BeCs2SnTe4 (Fddd) by r²SCAN+rVV10 => net moment 0.00 μB/atom
O8W3 (Cmmm) by r²SCAN+U => net moment 0.00 μB/atom
BiCuTe2 (Pnma) by HSE06+D3 => net moment 0.00 μB/atom
Al3BeCaLaSi4 (P3m1) by r²SCAN => net moment 0.00 μB/atom
BiIr2SbSe2 (P2_1) by r²SCAN => net moment 0.00 μB/atom
cristobalite-type phosphoryl nitride (I2_12_12_1) by HSE => net moment 0.00 μB/atom
AsGe2P3Zn2 (C2) by r²SCANh => net moment 0.00 μB/atom
CoTi4V3 (Im-3m) by r²SCAN => net moment 0.00 μB/atom